crystal & symmetry & functional & energy of formation [eV per atom] \\
\hline
BaBiCuS₂Se & Cmcm & r²SCAN & -1.06 \\